Calculated properties

crystal	case	theory	remark	mean effective coordination number (ECoN) of Sc	average nearest-neighbor bond length of Sc [Å]	avg. Sc partial charge (Bader) [e]	nearest-neighbor Sc–Sc distance [Å]	separation of the closest Sc–V_O pair [Å]	average change in bond vectors far from the dopants [Å]
free-standing (001) slab of monoclinic (P21/c) ZrO2 with 6 cation layers	2×1 cell, bare, doped with 2 Sc for Zr and 1 O vacancy per 54 Å² cell, dopants in the middle layers	r2SCAN+rVV10	not checked against measurements; the doped film is only metastable	5.55	2.093	2.08	3.87	2.16	0.16